Calculated properties

DFT (PBEsol) predicts that stannite BeCu₂Se₄Sn (on the lattice of BeCu2GeSe4) has a density of states within about 0.2 eV of the Fermi energy of 0.075 states/eV per atom.
HSE06 hybrid DFT gives CaN₃Os (space group Cmcm) a density of states within about 0.2 eV of the Fermi energy of 0.298 states/eV per atom.
DFT-LDA gives Ir7Al (space group I4/mmm) (on the lattice of Ni7Al) a density of states within about 0.2 eV of the Fermi energy of 0.501 states/eV per atom.
r2SCAN+rVV10 gives NbNi₂Rh (space group P4/mmm) a density of states within about 0.2 eV of the Fermi energy of 0.422 states/eV per atom and a Fermi-surface average of vF of 2.557 10⁵ m/s.
HSE06 hybrid DFT predicts that CrNb₃ (space group P4/mmm) has a density of states within about 0.2 eV of the Fermi energy of 0.843 states/eV per atom, a Fermi-surface average of vF of 5.585 10⁵ m/s and a relative total energy (C2/m phase taken as zero) of 2.16 meV per atom.
HSE12s+SOC gives Au₄HfScSi₂ (space group Amm2) a density of states within about 0.2 eV of the Fermi energy of 0.227 states/eV per atom.
r2SCAN+SOC gives SrMgPd2Hg (space group I-4m2) (on the lattice of SrMgPd2Zn) a density of states within about 0.2 eV of the Fermi energy of 0.337 states/eV per atom.
r2SCAN meta-GGA predicts that Al₃HfPd₄ (space group R-3m) (-3% biaxial strain in the (0001) plane) has a density of states within about 0.2 eV of the Fermi energy of 0.504 states/eV per atom, an E_strain of 17.37 meV per atom and an average in-plane normal stress (+ tensile, − compressive) of -4.748 GPa.
mBEEF gives D019 Ir₃W (+1.6% biaxial strain in the (11-20) plane) a density of states within about 0.2 eV of the Fermi energy of 0.537 states/eV per atom.
r2SCAN meta-GGA predicts that Co₂NbRu₂Ti (space group Imm2) (+1.5% biaxial strain in the (010) plane) has a density of states within about 0.2 eV of the Fermi energy of 1.193 states/eV per atom, an E_strain of 7.222 meV per atom and an average in-plane normal stress (+ tensile, − compressive) of 5.526 GPa.
r2SCAN+SOC predicts that Al₂Hg₄Y₃ (space group C2/m) (on the lattice of Y3Zn4Al2) has a density of states within about 0.2 eV of the Fermi energy of 0.432 states/eV per atom.
AM05 gives C₂Si₃ (space group Imma) (at 1.5 GPa) (remark: doubtful) a density of states within about 0.2 eV of the Fermi energy of 0.171 states/eV per atom.